r2SCAN+D3(BJ) run on Hf₂VS₂Se₄ (No. 8), freestanding sheet, 2-layer-thick film finished: net moment = 0.13 μB/atom
rev-vdW-DF2 run on AgNCO (No. 11), Br_O center, 1 out of 8 (remark: doubtful: the cell isn't fully relaxed) finished: calculated widest gap near the Fermi level = 1.911 eV, calculated gap between filled and empty levels = 0.000 eV
HSE06 run on (010) MgCd₂ZnO₄ surface (No. 12), 7.9 Å thick film finished: electron affinity = 4.19 eV
HSE06 run on (100) Ba₂CdP₂ surface (No. 36), 6.7 Å thick film finished: calculated band gap = 1.32 eV